Calculated properties

| Compound | Case | Theory | Remark | Coating thickness t (highest atom of the surface before coating to highest atom of the monolayer, H ignored) [Å] |
|---|---|---|---|---|
| bare (110)-oriented tantalum surface | ordered monolayer of the amine C18H39N (R-NH2 → RNH2*, R = octadecyl), 3.72 × 10¹⁴ molecules/cm², 2 per cell | rev-vdW-DF2 | this kind of calculation missed its lab check | 17.1 |